Computed values

Within r²SCAN, a neutral vacancy on the antimony sublattice in Ca2 Mn1 O6 Sb1 (space group C2/m) (periodic cell with 40 atoms) (remark: not the ground state) is found to have an avg. 1NN radial relaxation around the defect (+ outward, − inward) of 0.224 angstrom and a maximum host-atom displacement of 0.589 angstrom.

Within HSE06, indium-site lead (next to 1 As and 3 P) in As1 Ga1 In2 P2 (space group Cm) (sublattice concentration 1/12) (remark: doubtful) is found to have a net μ_spin per cell of 0.500 μB and a maximum local spin moment of 0.053 μB.